Calculated properties

With r2SCAN+rVV10 with HSE06 band edges, we obtain for Pnma LaBO3(101) on Pmc21 ScAlN2(010) [wurtzite (10-10)] a valence band discontinuity ΔE_v (positive if higher in LaBO3) of -2.24 eV and a conduction band discontinuity ΔE_c (positive if higher in LaBO3) of 0.288 eV.
With r2SCAN+rVV10 with HSE06 band edges, we obtain for R-3m Tl2O(0001) on R-3m RbHoS2(11-20), fit 2 (remark: 4f levels left out) a valence band discontinuity ΔE_v (positive if higher in Tl2O) of 0.678 eV and a conduction band discontinuity ΔE_c (positive if higher in Tl2O) of -1.51 eV.